DFT results

When PdZnSr₂O₅ (space group Cmc2₁) is calculated with r2SCAN+SOC, the SOC-induced valence-band spin splitting is 0.00 meV and the CB spin splitting is 0.00 meV.